wurtzite GaN, (Fe$_{Ga}$ + As$_{N}$) complex, charge 0, spin 5/2, about C3v symmetry, nucleus: Ga with 4 N at 1.96 to 1.97 Å, 5.62 Å from the atom with the most spin; DD-PBE0 on HSE06 geometries (remark: the isotropic part lacks core polarization); ⁶⁹Ga isotropic hyperfine coupling -3.03 MHz; ⁶⁹Ga anisotropic hyperfine parameter b (A∥ = a + 2b) 0.16 MHz